Compound; System; Method; Remark; Charge state stable across the entire band gap [e]
Si-I; H in an interstitial position adjacent to a B substitutional; HSE06; shallow levels aren't counted; 0